Calculated properties

Calculations on the Σ61 (954)[-111] symmetric tilt grain boundary in fcc Ir with DFT (r2SCAN) (remark: not checked against measurements) yield a work of separation per unit area of 4.55 J m-2.
With r²SCAN+rVV10, we obtain for Y in place of Hf at the 180° domain wall on (010) in polar orthorhombic (Pca21) Hf0.5Zr0.5O2 (with the tetragonal pattern reversed and the polar layers in register, which is locally Pbca, cations ordered in planes that alternate along c, at +1% biaxial strain across the polar axis, charge -1, defect at (0, 0, 0) of the non-polar parent's cell, one defect per 53 Å² of wall, wall moving with oxygen crossing the cation plane) (remark: not checked against measurements) a ΔE‡ for motion of the undefected domain wall, same area of wall of 0.780 eV.
With r²SCAN ΔSCF on r²SCAN+rVV10 geometries, we obtain for a Si atom (in Cl3Si; bonded to 3 Cl, and to 2 O of the surface) of reacted SiCl4 (split into Cl3Si (on Hf and O) and Cl (on Hf)) on hydroxylated monoclinic HfO2 (-111) facet with 2.3 terminal OH and 2.3 μ-OH groups per nm² (adsorption density 0.76 nm⁻²) (remark: its lab check passed, but had no case like this; other products may be lower) an EB(Si 2p3/2) (adsorbate-free surface E_vac = 0, calibrated to one experimental line) of 108.53 eV.
With B2GP-PLYP-D3(BJ)//ωB97X-D3(BJ), we obtain for gaseous MoO2Br (name: bromodioxomolybdenum) (remark: not checked against measurements; a ground state's spin is unsure; spin-contaminated) a vertical electron detachment energy of the anion of 2.79 eV.
With DFT (r2SCAN), we obtain for a substitutional Sc impurity at the Si site in beta-trisilicon tetranitride (minimum-energy configuration at every charge state) (remark: the supercell may bias an open shell's anisotropy; not checked against measurements) a minimum principal component of the elastic dipole tensor for q = 0 (positive = expansive) of 14.8 eV, an intermediate eigenvalue of the elastic dipole tensor in charge state 0 (positive for lattice expansion) of 19.5 eV and a largest principal value of the elastic dipole tensor in charge state 0 (positive for lattice expansion) of 23.5 eV.
With DFT (PBEsol), we obtain for P42/nmc tetragonal ZrO2:(V,N), V on 12.5% of cation sites, N on 6.25% of anion sites (zero stress, one Zr28V4O60N4 special quasirandom structure (SQS)) (remark: not checked against measurements; the tetragonal cell is distorted, and is tetragonal only on average) a ⟨ε∞⟩ of 6.03.
Calculations on antipolar Pbca-ZrO2 with 12.5% of the host cations replaced by gallium and 12.5% by niobium (zero stress, one Zr24Ga4Nb4O64 special quasirandom structure (SQS)) with DFT (r2SCAN) (remark: not checked against measurements) yield a shortest axis of the pseudocubic unit cell of 4.992 Å, an intermediate axis length of the pseudocubic unit cell of 5.059 Å and a longest pseudocubic axis of 5.213 Å.
With HSE06//r²SCAN+rVV10, we obtain for 4H-SiC(0001), with one H on each top Si atom, after replacing 9.2 H per nm² by F (0.98 nm² surface cell) (remark: a rebuilt layer, which a real surface needn't reach; on the hexagonally stacked one of this polytype's two terraces; r2SCAN+rVV10 missed its lab check on level shifts) a change in the vacuum level from the unmodified surface, with potentials aligned deep in the slab of 1.76 eV.